[PBEsol] TiWVC3 (P3m1, no. 156), under biaxial strain of -1% in the (10-10) plane (remark: without LO-TO splitting): top optical phonon = 700 cm⁻¹